When a film with its surfaces parallel to the (110) planes of ZrTiO4 (film thickness ca. 7 Å, Miller indices {100} referred to the underlying tetragonal lattice) is calculated with HSEsol, the electron affinity is 4.42 eV. We ran HSE06 on the (010) SrHN surface (space group Pnma, No. 62) (7.8 Å thick layer) and found that its electron affinity is 1.39 eV. When the (001) face of low cristobalite (SiO2) (8.8 Å thick layer) is calculated with SCAN+rVV10, the electron affinity is 4.21 eV. When SiO2 (amorphous) is measured, the electron affinity is 0.9 eV (298 K). We ran r²SCAN on the (11-20) SrNiF6 surface (space group R-3m, No. 166) (10.7 Å thick layer) and found that its electron affinity is 7.58 eV. When the (10-10) surface of GaAl2As3 (space group P63mc) (6.9 Å film) is calculated with HSE06, the electron affinity is 3.65 eV. When the (100) surface of Ga5As2Sb3 (space group I-4m2) (4.2 Å film) is calculated with GAM, the electron affinity is 3.79 eV. When the (100) surface of CoPTe (space group P21/c) (11.5 Å film) is calculated with r²SCAN, the electron affinity is 4.79 eV. When a film with its surfaces parallel to the (110) planes of Cs2Ga2As2O (slab thickness of about 8 Å, indexed in the ordered cell, Cs atoms nearest the surface replaced with K) is calculated with HSE06, the electron affinity is 1.95 eV. When the (11-20) Sr3SSe2 surface (space group P-3m1, No. 164) (6.5 Å thick layer) is calculated with r²SCAN, the electron affinity is 2.27 eV. When the (100) AlSb surface (space group P42/mnm, No. 136) (11.2 Å thick layer) is calculated with BLYP, the electron affinity is 4.38 eV. Measurements on AlSb (zincblende, F-43m) find an electron affinity of 3.65 eV. We ran r²SCAN on the (11-20) surface of BaMnPtO6 (space group P312) (5.1 Å film) and found that its electron affinity is 5.79 eV. We ran r²SCAN+D3(BJ)-ATM on the (11-20) ScSH surface (space group P-6m2, No. 187) (8.7 Å thick layer) and found that its electron affinity is 3.52 eV. We ran PBEsol on a film with its surfaces parallel to the (010) planes of Al2BAs3 (slab thickness of about 11 Å, indexed in the ordered cell, As atoms nearest the surface replaced with P) and found that its electron affinity is 4.11 eV. We ran HSE12 on the (010) Zn3Se2Te surface (space group Cc, No. 9) (18.4 Å thick layer) and found that its electron affinity is 3.48 eV. When a film with its surfaces parallel to the (110) planes of Pb3SnSe4 (around 12 Å thick, {100} surface in the parent cubic setting, substitutional Cd on the outermost Sn sites) is calculated with PBEsol, the electron affinity is 3.79 eV. We ran SCAN+rVV10 on a film with its surfaces parallel to the (110) planes of Cs2In2As2S (slab thickness of about 12 Å, indexed in the ordered cell, Cs atoms nearest the surface replaced with K) and found that its electron affinity is 2.63 eV. We ran HSE06 on a film with its surfaces parallel to the (100) planes of Rb2NiSb2 (slab thickness of about 7 Å, indexed in the ordered cell, Sb atoms nearest the surface replaced with P) and found that its electron affinity is 0.86 eV. We ran HSE06 on the (11-20) CsZnInCl6 surface (space group P312, No. 149) (12.9 Å thick layer) and found that its electron affinity is 3.35 eV. When the (010) surface of K2BC3N3 (space group Fdd2) (6.6 Å film) is calculated with r²SCAN, the electron affinity is 1.13 eV. When the (100) surface of ZrS2 (space group P21/m) (19.2 Å film) is calculated with optB88-vdW, the electron affinity is 5.14 eV. We ran TM on the (001) InGaAl2O6 surface (space group C2/c, No. 15) (5.2 Å thick layer) and found that its electron affinity is 5.09 eV. When the (100) BaGaAlTe4 surface (space group P4/nbm, No. 125) (16.8 Å thick layer) is calculated with rev-vdW-DF2, the electron affinity is 4.32 eV. When a sheet of ZrTeS4 (space group C2/m) (1 layer) is calculated with LDA, the electron affinity is 5.01 eV. When the (100) Cu2HfS3 surface (space group P21/m, No. 11) (18.1 Å thick layer) is calculated with r²SCAN, the electron affinity is 4.36 eV. When the (11-20) BaScIrO6 surface (space group P312, No. 149) (5.3 Å thick layer) is calculated with PBEsol, the electron affinity is 5.23 eV. We ran HSE06+D3(BJ) on a two-dimensional crystal of CuSe2Cl (space group P21/c, No. 14) (5 ML) and found that its electron affinity is 4.82 eV. When the (001) surface of Al2Ge2O7 (space group C2/c) (13.7 Å film) is calculated with SCAN, the electron affinity is 4.22 eV. When a (110) film of BeSnSb2 (about 11 Å thick (on the ordered crystal's own axes), with As for the outermost Sb) is calculated with HSE06, the electron affinity is 4.53 eV. When the (001) AgGaOS surface (space group P21/c, No. 14) (8.7 Å thick layer) is calculated with HISS, the electron affinity is 3.90 eV. When a film with its surfaces parallel to the (001) planes of CaPtH4 (slab thickness of about 10 Å, indexed in the ordered cell, H atoms nearest the surface replaced with F) is calculated with HSE12, the electron affinity is 2.80 eV. We ran PBEsol on the (010) Mg2Cd3Se2Te3 surface (space group Cm, No. 8) (8.9 Å thick layer) and found that its electron affinity is 3.80 eV. When the (001) SbAlTe3 surface (space group P-1, No. 2) (21.5 Å thick layer) is calculated with HSE06, the electron affinity is 4.34 eV.